First-principles data

Compound; Space group; System; Theory; Remark; Adsorption energy per N atom (against ½ N2, negative if bound, without zero-point energy) [eV]
cobalt metal (Co); P63/mmc; freestanding 1.19-nm-thick (0001)-oriented thin film, 6 atomic layers, with 9.6 N atoms/nm² adsorbed in an ordered layer on the top face; RPBE on rescaled PBEsol geometries; not checked against measurements; 0.35